First-principles data

Sc4Ru3Si (space group P4/mmm) by BLYP (remark: doubtful: it includes the strain energy of another functional's geometry) => ΔE$_f$ -0.63 eV atom⁻¹
Ga$_4$Bi$_3$Sb (space group P$\bar{4}$3m, No. 215) by LDA => ΔE$_f$ 0.01 eV atom⁻¹
Ti$_8$InPbSn$_2$ (space group Imm2, No. 44) by PBEsol => ΔE$_f$ -0.28 eV atom⁻¹
Rb2CdZn2O4 (space group C2/m) by r2SCAN+D4 => ΔE$_f$ -1.47 eV atom⁻¹
Sn3TeSeS4, sheet by PBEsol => ΔE$_f$ -0.33 eV atom⁻¹
HgMgTe$_2$ (space group R3m, No. 160) by PBEsol => ΔE$_f$ -0.47 eV atom⁻¹
wurtzite-stannite Ag$_2$ZnSiS$_4$ by PET-OMat-S+D3(BJ) (machine-learned potential) => ΔE$_f$ -0.55 eV atom⁻¹
Mg$_3$YCu$_3$ (space group P6$_3$/m, No. 176) by HSE06 (remark: doubtful: it includes the strain energy of another functional's geometry) => ΔE$_f$ -0.13 eV atom⁻¹
Al4PAs2Sb (space group I-42m) by r2SCAN+rVV10 (remark: doubtful: it includes the strain energy of another functional's geometry) => ΔE$_f$ -0.52 eV atom⁻¹
Ba$_5$Bi$_2$O$_2$ (space group C2/m, No. 12) by r2SCAN+D3(BJ)-ATM => ΔE$_f$ -1.88 eV atom⁻¹
Zr$_2$AgIn (space group P4/mmm, No. 123) by r2SCAN+rVV10 => ΔE$_f$ -0.25 eV atom⁻¹
BaPdP (space group P$\bar{6}$m2, No. 187) by PBEsol => ΔE$_f$ -0.99 eV atom⁻¹
Fe$_3$Ga$_2$SiGe$_3$ (space group Cmcm, No. 63) by optPBE-vdW (remark: doubtful: it includes the strain energy of another functional's geometry) => ΔE$_f$ -0.05 eV atom⁻¹
Nb$_4$Mo$_8$Ir$_3$Rh (space group Cm, No. 8) by PBEsol => ΔE$_f$ -0.19 eV atom⁻¹
GaGeSe (space group R$\bar{3}$m, No. 166), isolated sheet, 1L by LDA => ΔE$_f$ -0.35 eV atom⁻¹
Sc$_8$Sn$_3$GeN$_2$ (space group Amm2, No. 38) by r2SCAN => ΔE$_f$ -1.18 eV atom⁻¹
Mn$_2$Fe$_4$CoNi$_2$Pd$_3$ (space group Pmm2, No. 25) by PET-OMat-S (machine-learned potential) => ΔE$_f$ -0.03 eV atom⁻¹
Ru$_2$CoAl$_3$ (space group P4/mmm, No. 123) by r2SCAN (remark: doubtful: it includes the strain energy of another functional's geometry) => ΔE$_f$ -0.66 eV atom⁻¹
Hf$_2$CuZn$_6$ (space group P$\bar{3}$m1, No. 164) by BEEF-vdW (remark: doubtful: it includes the strain energy of another functional's geometry) => ΔE$_f$ -0.10 eV atom⁻¹
Mo$_3$Ga$_4$ (space group Immm, No. 71) by PBEsol => ΔE$_f$ 0.02 eV atom⁻¹
Sc$_3$GaO (space group Cmcm, No. 63) by MACE-MPA-0 (machine-learned potential) => ΔE$_f$ -1.56 eV atom⁻¹
AgCl (space group R3m, No. 160) by WC (remark: doubtful: it includes the strain energy of another functional's geometry) => ΔE$_f$ -0.41 eV atom⁻¹ [expt.: AgCl (cerargyrite, Fm-3m): formation enthalpy -127.07 kJ/mol (298 K)]
Cs2NiBi2 (space group Cmcm) by PET-OMat-S+D3(BJ) (machine-learned potential) => ΔE$_f$ -0.17 eV atom⁻¹
MnPd$_4$ (space group I4/m, No. 87) by N12 (remark: not the ground state; doubtful: it includes the strain energy of another functional's geometry) => ΔE$_f$ -0.11 eV atom⁻¹
BaMgZn$_2$Ga$_2$ (space group P$\bar{3}$m1, No. 164) by rev-vdW-DF2 (remark: doubtful: it includes the strain energy of another functional's geometry) => ΔE$_f$ -0.32 eV atom⁻¹
BaSrLi$_2$Bi$_2$Te$_6$ (space group Pm, No. 6) by HSE06 => ΔE$_f$ -1.03 eV atom⁻¹
Ti3SiO8 (space group P3m1) by vdW-DF-C09 (remark: doubtful: it includes the strain energy of another functional's geometry) => ΔE$_f$ -3.00 eV atom⁻¹
Pd$_3$Zn$_2$O$_8$ (space group C2/m, No. 12) by r2SCAN (remark: doubtful) => ΔE$_f$ -0.87 eV atom⁻¹
Ga$_6$As$_5$Sb (space group Cm, No. 8) by SOGGA (remark: doubtful: it includes the strain energy of another functional's geometry) => ΔE$_f$ -0.11 eV atom⁻¹
SnGeSSe (space group P2$_1$/m, No. 11), isolated sheet, 1L by r2SCAN+rVV10 => ΔE$_f$ -0.32 eV atom⁻¹
ZrMoN$_2$ (space group Pnma, No. 62) by PBEsol => ΔE$_f$ -1.31 eV atom⁻¹
Pb$_3$Sn$_2$Se$_2$Te$_3$ (space group R3m, No. 160) by HSE06 (remark: doubtful: it includes the strain energy of another functional's geometry) => ΔE$_f$ -0.44 eV atom⁻¹